Simulation summary

* Ca2Rh3Ni (R-3m), neutral carbon interstitial, supercell of 24 atoms: vdW-DF density of states within about 0.4 eV of the Fermi energy 0.699 states/eV per atom